Calculated properties

Q: What does SCAN0 give for CdHfSiO<sub>5</sub> (#15)?
A: The calculated minimum direct band gap is 5.689 eV.

Task: estimate the HSE result for FeCoNi4 (P21/m) (remark: doubtful: it includes the strain energy of another functional's geometry).
Answer: ΔH<sub>f</sub> -0.14 eV/atom

Q: What does PET-OMat-S (machine-learned potential) give for CrMg<sub>6</sub> (#225) (remark: not the ground state)?
A: The ΔH<sub>f</sub> is 0.25 eV/atom.

Q: What does SG4 give for Na<sub>6</sub>AsPS<sub>8</sub> (#6) (uniaxial strain ε = -1% along [001]) (remark: doubtful)?
A: The reciprocal of the direction-averaged inverse hole effective mass is 4.708 m_e.